Simulation summary

Formula & Case & Functional & Remark & ΔE_elec of reaction [eV] & Gibbs free energy of reaction at 200 °C and 1 bar partial pressure of each gas [eV] & Gibbs free energy of reaction at 300 °C and 1 bar partial pressure of each gas [eV] & Gibbs free energy of reaction at 400 °C and 1 bar partial pressure of each gas [eV] \\
\hline
reaction Mo(PhEt)2(g) + 11 CH3OH(g) → Mo(s) + 11 CO(g) + 16 CH4(g) & PhEt: ethylbenzene & rev-vdW-DF2 & this method missed its lab check, putting depositions too far uphill & 1.01 & -10.73 & -12.82 & -14.90 \\